First-principles data

| Crystal | Case | Method | Remark | Result |
|---|---|---|---|---|
| amorphous InGaZnO4 | Ga atom (bonded to 4 O; 2.66 Å from the defect) at interstitial H (charge -1; as a hydroxyl; nearest metals Ga at 2.3 Å, Ga at 2.4 Å, Ga at 2.7 Å, Zn at 2.7 Å and Zn at 2.7 Å) | r2SCAN meta-GGA | such values missed their lab check; a learned potential made the glass; the structure isn't a minimum in HSE06; it may ionize in a larger cell; metals trap two of the electrons, and in HSE06 such forms are almost never as stable as charge +1; includes a lasting rearrangement of the glass | NQCC C_Q for Ga-71 18.3 MHz; EFG tensor asymmetry 0.46 |
| amorphous In-Ga-Zn oxide (In:Ga:Zn = 1:3:2) | Ga atom (bonded to 4 O; 3.37 Å from the defect) at an O vacancy (charge +2; the missing O was bonded to 1 In, 1 Ga and 2 Zn; nearest metals In at 2.4 Å, Zn at 2.5 Å, Zn at 2.8 Å, Ga at 3.0 Å and Ga at 3.3 Å) | HSE06 on r2SCAN geometries | such values missed their lab check; a learned potential made the glass | NQCC C_Q for Ga-71 15.3 MHz |
| amorphous indium gallium zinc oxide with an atomic ratio of In:Ga:Zn = 1:1:2 | Ga atom (bonded to 4 O; 3.67 Å from the defect) at interstitial H (charge -1; as a hydroxyl; nearest metals Zn at 2.5 Å, Zn at 2.5 Å, Zn at 2.6 Å, Ga at 2.7 Å and In at 2.8 Å) | r2SCAN meta-GGA | such values missed their lab check; a learned potential made the glass; metals trap two of the electrons, and in HSE06 such forms are almost never as stable as charge +1; includes a lasting rearrangement of the glass | NQCC C_Q for Ga-71 -16.1 MHz; EFG tensor asymmetry 0.16 |
| amorphous indium gallium zinc oxide with an atomic ratio of In:Ga:Zn = 1:3:6 | Ga atom (bonded to 4 O; 3.59 Å from the defect) at an O vacancy holding one H (charge +1; as H on metal; the missing O was bonded to 1 Ga and 3 Zn; nearest metals Ga at 1.7 Å, Zn at 2.1 Å, Zn at 2.4 Å, Zn at 2.8 Å and Zn at 3.3 Å) | r2SCAN meta-GGA | such values missed their lab check; a learned potential made the glass | NQCC C_Q for Ga-71 -14.4 MHz; EFG tensor asymmetry 0.55 |
| amorphous In-Ga-O with In:Ga = 3:1 | Ga atom (bonded to 4 O; to 5 O without the defect; 2.44 Å from the defect) at an O vacancy holding one H (charge +1; as H on metal; the missing O was bonded to 1 In and 2 Ga; nearest metals Ga at 1.7 Å, In at 2.2 Å, Ga at 2.4 Å, Ga at 2.7 Å and Ga at 3.5 Å) | r2SCAN meta-GGA | such values missed their lab check; a learned potential made the glass | NQCC C_Q for Ga-71 -20.0 MHz; EFG tensor asymmetry 0.80 |
| amorphous indium gallium zinc oxide with an atomic ratio of In:Ga:Zn = 2:1:1 | Ga atom (neighbours O at 1.77, 1.86, 1.87 and 1.88 Å; nearest metal In at 2.76 Å; 2.41 Å from the defect) at an O vacancy (charge +2; the missing O was bonded to 2 In and 1 Ga; nearest metals In at 2.3 Å, Ga at 2.4 Å, In at 2.4 Å, In at 2.7 Å and Ga at 3.5 Å) | LAK on r2SCAN geometries | such values missed their lab check; a learned potential made the glass; includes a lasting rearrangement of the glass | NQCC C_Q for Ga-71 -17.6 MHz; EFG tensor asymmetry 0.35 |
| Ga2O3 with an amorphous structure | Ga atom (bonded to 5 O; 3.67 Å from the defect) at an O vacancy (charge 0; the missing O was bonded to 2 Ga; nearest metals Ga at 1.3 Å, Ga at 1.6 Å, Ga at 3.0 Å, Ga at 3.5 Å and Ga at 3.7 Å) | r2SCAN meta-GGA | such values missed their lab check; a learned potential made the glass; includes a lasting rearrangement of the glass | NQCC C_Q for Ga-71 18.3 MHz; EFG tensor asymmetry 0.81 |
| amorphous In-Ga-O with In:Ga = 1:2 | Ga atom (bonded to 4 O; 3.58 Å from the defect) at an O vacancy (charge +2; the missing O was bonded to 2 In and 2 Ga; nearest metals In at 2.1 Å, Ga at 2.4 Å, Ga at 2.5 Å, In at 2.5 Å and Ga at 3.6 Å) | LAK on r2SCAN geometries | such values missed their lab check; a learned potential made the glass | NQCC C_Q for Ga-71 15.5 MHz |
| amorphous indium gallium zinc oxide with an atomic ratio of In:Ga:Zn = 4:1:1 | Ga atom (bonded to 4 O; to 5 O without the defect; 2.95 Å from the defect) at an O vacancy holding one H (charge -1; as H on metal; the missing O was bonded to 1 In and 2 Ga; nearest metals Zn at 1.7 Å, In at 1.8 Å, In at 2.3 Å, In at 2.4 Å and Ga at 3.5 Å) | HSE06 on r2SCAN geometries | such values missed their lab check; a learned potential made the glass; metals trap two of the electrons, and in HSE06 such forms are almost never as stable as charge +1 | NQCC C_Q for Ga-71 23.3 MHz |
| amorphous Ga-Zn oxide (Ga:Zn = 1:5) | Ga atom (bonded to 4 O; 3.27 Å from the defect) at interstitial H (charge -1; as H on metal; nearest metals Zn at 1.7 Å, Zn at 2.0 Å, Zn at 2.2 Å, Zn at 3.0 Å and Ga at 3.2 Å) | LAK on r2SCAN geometries | such values missed their lab check; a learned potential made the glass; usually not the lowest form at this charge | NQCC C_Q for Ga-71 16.1 MHz |
| amorphous Ga-Zn-O with Ga:Zn = 5:1 | Ga atom (bonded to 4 O; 3.32 Å from the defect) at interstitial H (charge +1; as a hydroxyl; nearest metals Ga at 2.4 Å, Zn at 2.4 Å, Ga at 2.6 Å, Ga at 3.1 Å and Ga at 3.2 Å) | HSE06 on r2SCAN geometries | such values missed their lab check; a learned potential made the glass | NQCC C_Q for Ga-71 -18.2 MHz |
| amorphous indium gallium zinc oxide with an atomic ratio of In:Ga:Zn = 10:1:1 | Ga atom (with a share of the trapped electrons; neighbours O at 1.84, 1.85 and 1.94 Å; nearest metal In at 2.81 Å; 2.66 Å from the defect) at interstitial H (charge -1; as a hydroxyl; nearest metals In at 2.6 Å, Ga at 2.7 Å, In at 2.7 Å, In at 2.7 Å and In at 2.8 Å) | LAK on r2SCAN geometries | such values missed their lab check; a learned potential made the glass; it may ionize in a larger cell; metals trap two of the electrons, and in HSE06 such forms are almost never as stable as charge +1 | NQCC C_Q for Ga-71 -17.3 MHz; EFG tensor asymmetry 0.78 |